monoclinic SnGe₅Se₃Te₃ [#8] by PBEsol -> mean bond length at the Te site for 6-fold coordination 2.984 Å
tetragonal PdV [#123] by MEAM (force field) -> stiffness matrix element C44 116.8 GPa, Poisson's ratio ν_H in the Hill approximation 0.371, longitudinal sound speed in the polycrystalline material 5.770 km/s, polycrystalline shear wave velocity 2.610 km/s, θ_D from the mean sound velocity 360.5 K
monoclinic ZrNa₂Se₃ [#12], Mg on the Na site (Mg_Na) (site 1 of 3), 1/12 substitution by RS-DDH (remark: doubtful) -> cell spin magnetic moment 1 μ_B
Pt3Ni4 [R3m] by r2SCAN -> electronic DOS in a window of about ±0.4 eV centered on the Fermi energy 0.866 states/eV per atom, spin polarisation of the electronic states near the Fermi level -58.00 %, largest atomic spin magnetic moment 1.032 μ_B
W3Mo2S5Se5 [Cm], sheet, 2 layers by HISS -> theoretical smallest valence-to-conduction band gap at the same k-point 2.020 eV, harmonic mean of the directional hole effective masses 0.978 m0
Mo2Pd10Cu3Ag [Amm2] by r2SCAN -> electronic DOS in a window of about ±0.4 eV centered on the Fermi energy 0.715 states/eV per atom, MoPd₅Ag₂–MoPd₅Cu₂ mixing energy (I4/mmm endmembers as reference) 17.42 meV/atom
Cd5S2Se3 [I-4m2], (100) surface, 8.5 Å film by HSE06 -> theoretical smallest valence-to-conduction band gap at the same k-point 2.293 eV
trigonal PtSnHfS₆ [#149], two-dimensional crystal, 4L by EV93 (remark: doubtful: the cell may not be fully relaxed) -> theoretical smallest valence-to-conduction band gap at the same k-point 1.794 eV
MgTiIrPt [I-4m2], Co substituting for Pt, 1 in 8 by r2SCAN (remark: doubtful: the average over energy may be far from the value at the Fermi level itself, and can even change the other way) -> electronic DOS in a window of about ±0.4 eV centered on the Fermi energy 0.306 states/eV per atom
tetragonal In₂YBa [#123], neutral In vacancy (V_In), 32 atoms per supercell by r2SCAN -> average outward breathing displacement of the defect's nearest neighbours -0.029 Å, maximum host-atom displacement Δr_max 0.101 Å
tetragonal PtCr₂WN [#123], neutral C at an interstitial site (Cᵢ), 40 atoms per supercell by PBEsol -> cell spin magnetic moment 0.002 μ_B
CaSb2F12 [P-1], sheet, 1 layer by HSE06+D3 -> ionisation energy 12.6 eV
tetragonal Co₃TaTi₂ [#123], (101) facet, 5.5 Å thick film by r²SCAN+rVV10 -> γ_surf 2.9 J m-2
CsCa2O6I [R3] by PBEsol -> direction-averaged optical dielectric constant 3.450, directionally averaged long-wavelength refractive index 1.857, signed birefringence (n_ε − n_ω) -0.041
rhombohedral AlLaO₃ [#167], Ru on the Al site (Ru_Al), with 25% ruthenium by PBEsol -> theoretical maximum bandgap in the neighbourhood of the Fermi energy 1.850 eV, theoretical energy gap between occupied and unoccupied states 0.000 eV; vs expt.: undoped AlLaO3 (perovskite, R-3c): band gap 5.6 eV
monoclinic ordered Mg₀.₂₅Hg₀.₂₅Zn₀.₅Se₀.₅S₀.₅ [#8] by r2SCAN -> CBM effective mass 0.15 m0